First-principles data

With TASK, we obtain for a C vacancy near the SiO2-covered polar faces of 4H-SiC (0.6 Å from interface 2 toward the 4H-SiC bulk, C face (000-1) of 4H-SiC in contact with SiO2, Si-coordinated site, CN = 4) (remark: one site in one model; the defect moves or rebonds away from this site; the same calculation in HSE06 missed its lab check) an effective correlation energy U (charge +1) of 0.49 eV and an effective correlation energy U (charge 0) of 1.13 eV. Calculations on a peroxide defect (q = +2) formed by hole self-trapping in amorphous In-Ga oxide with In:Ga = 1:5 (on atoms within a few Å of an O site at the top of the valence band, originally bonded to Ga at 1.77 Å, Ga at 1.79 Å) with HSE06 (relaxed in HSE06) (remark: a learned potential made the glass; not checked against measurements, and a related check on crystals missed; one site in one model) yield an effective correlation energy U of -0.13 eV. With HISS, we obtain for one N atom replacing one O atom in a-InGaZnO4 at a reduced density of 5.53 g/cm³ (O site, original bond lengths 1.90 Å (Ga) and 2.25, 2.25, 2.32 Å (In)) (remark: a learned potential made the glass; not checked against measurements, and a related check on crystals missed; a single hole may be bound too weakly; one site in one model) an effective correlation energy U of -0.23 eV. Calculations on the N-for-O substitution in amorphous Ga-Zn oxide with 1 Ga to every 2 Zn (O site, originally CN = 4 with r(O–Zn) = 1.90, 1.92, 1.95, 2.04 Å) with r2SCAN (remark: a learned potential made the glass; not checked against measurements, and a related check on crystals missed; a single hole may be bound too weakly; one site in one model) yield an effective correlation energy U of 0.71 eV.